Simulation summary

Calculations on YCr(BO3)2 in R-3 with HSE06, on the structure from r²SCAN+U yield a clamped-ion dielectric permittivity ε(∞) of 3.49.
Calculations on Sr5Tl3 in I4/mcm with DFT-r2SCAN yield a ρ of 5.55 g/cc, an E_compound − E_competing phases of 17 meV atom⁻¹, a cohesion energy of 2.32 eV/atom and an electronic DOS g(E_F) of 0.61 per eV per atom.
With r²SCAN, for the best-conducting or the mean polarisation, we obtain for Sc₄CoNi₂ in I4/mmm, no. 139 (remark: above a zero of ε1 at 1.82 eV that is too damped to count) a lowest plasmon excitation energy (polarization-averaged or polarized along the best-conducting direction) of 13.30 eV.
With DFT-r2SCAN, we obtain for Fe₃CoAl₄ in P4/mmm, no. 123 (ISPIN = 1) a calculated bandgap of 0.0 eV.
With DFT-r2SCAN, we obtain for NaGeSbTe₃ in P3m1, no. 156 a magnetic moment per atom of 0.0 μB per atom.
Calculations on Mg₂SnSiN₄ in I4̄2m, no. 121 with Slack's formula on r²SCAN's elastic constants yield a lattice thermal conductivity estimated with the Slack equation at 300 K of 18.5 W/m-K.
Calculations on Ba₃Cu₄Sb₄ in C2/m, no. 12 with DFT-r2SCAN yield a ρ of 6.49 g/cc, an E_compound − E_competing phases of 26 meV atom⁻¹, a cohesion energy of 3.57 eV/atom and an electronic DOS g(E_F) of 0.16 per eV per atom.
With DFT-r2SCAN, we obtain for La₂SbO in P4/nmm, no. 129 a V/N of 26 A^3/atom.
Calculations on a (211)-oriented A15-type V₃Ge surface with DFT-r2SCAN yield a γ_surf of 2.2 J m⁻².
With r²SCAN+rVV10, we obtain for CrPt₅ in Cmmm, no. 65 a bulk modulus B_0 of 257 GPa.
Calculations on Ag₂CdO₄ in I4₁/amd, no. 141 with r²SCANh yield a calculated minimum vertical gap between the valence and conduction bands of 1.97 eV, a ρ of 6.50 g/cc and an E_compound − E_competing phases of 146 meV atom⁻¹.
Calculations on Zr₂ZnIn₃ in Cmmm, no. 65 with DFT-PBEsol yield an Allen–Dynes logarithmic average frequency of 15.1 meV and a λ⟨ω²⟩ of 81 meV².